Calculated properties

## acetic acid adsorbed on hydroxylated bixbyite Y2O3(111), with 3.1 bridging OH per nm², coverage 0.52 per nm², intact
r²SCAN+rVV10 results
remark: at best metastable, as a reacted form is lower in r2SCAN+rVV10
net Bader charge on the adsorbate: -0.28 e
vacuum level shift on adsorption: 0.24 eV